Calculated properties

Formula  Space group  Case  Theory  Remark  Result
MgZnHg2S4  I-42m  on the lattice of MgCdHg2S4  GGA-PBEsol  -  lowest zone-centre optic mode frequency (negative when imaginary) 35.34 1/cm
tetragonal TiAs  P4/nmm, no. 129  -  HSE  without LO-TO splitting  highest-frequency Γ mode without LO–TO splitting 275 1/cm